DFT results

HfCo4Al5 (P4/mmm, no. 123) was studied in LAK, where its density of states within about 0.2 eV of the Fermi level equals 0.316 states/eV per atom.

SnPtTe4 (C2/m) was studied in SCAN+rVV10, where its density of states within about 0.2 eV of the Fermi level equals 0.221 states/eV per atom.

ZrPt7 (Fm-3m, no. 225) was studied in LAK, where its density of states within about 0.2 eV of the Fermi level equals 0.940 states/eV per atom.

Fe7Co2 (P-3m1, no. 164) was studied in optPBE-vdW, where its density of states within about 0.2 eV of the Fermi level equals 0.554 states/eV per atom, its spin polarisation near the Fermi level equals -4.44 % and its largest spin moment on one atom equals 2.602 μB.

ZnMoN2 (P6_3mc, no. 186) was studied in BLYP, where its density of states within about 0.2 eV of the Fermi level equals 0.038 states/eV per atom.

Within WC, RuPtCoAl3 (P4mm, no. 99) ((001) in-plane biaxial strain of +3%) is found to have a density of states within about 0.2 eV of the Fermi level of 0.336 states/eV per atom, a spin polarisation near the Fermi level of 1.91 % and a largest spin moment on one atom of 0.401 μB.

IrCo2PtSi4 (Pmmm, no. 47) was studied in LDA, where its density of states within about 0.2 eV of the Fermi level equals 0.771 states/eV per atom and its largest spin moment on one atom equals 0.000 μB.

LaNiSn2 (Cmcm) (+0.8% biaxial strain in the (001) plane) was studied in PBEsol, where its density of states within about 0.2 eV of the Fermi level equals 0.477 states/eV per atom, its energy relative to the unstrained cell equals 1.249 meV/atom and its mean in-plane stress, positive in tension equals 1.126 GPa.